compound & space group & functional & electron band mass [m_0] \\
\hline
Na₂CrO₄ & #121 & DFT-PBEsol & 3.01 \\